clean Co(0001), surface Co atom (bonded to 9 Co, and to C and O of the adsorbate; level with the adsorbate-free surface's top heavy atom; one of 3 alike) beside intact adsorbed Mo(CO)6, adsorption density 1.19 nm⁻² by r²SCAN ΔSCF on r²SCAN+rVV10 geometries (remark: its lab check passed, but had no case like this; at best metastable, as a reacted form is lower; about the mean of a spin-split line) → Co 2p3/2 core-level shift with respect to the substrate line -0.04 eV, initial-state Co 2p3/2 chemical shift referenced to the substrate signal -0.12 eV, screening component of the substrate-referenced cobalt 2p3/2 binding-energy shift 0.08 eV
adsorbate-free CoSi2(111) cut to expose an intact Si-Co-Si sandwich layer, surface Co atom (bonded to 7 Si, and to Ta of the adsorbate; 0.2 Å below the adsorbate-free surface's top heavy atom) beside reacted Ta(NMe2)5 (split into C8H24N4Ta (on Co and Si) and C2H6N (on Si)), adsorption density 0.91 nm⁻² by RPBE ΔSCF on r²SCAN+rVV10 geometries (remark: its lab check passed, but had no case like this; other products may be lower) → Co 2p3/2 core-level shift with respect to the substrate line -0.04 eV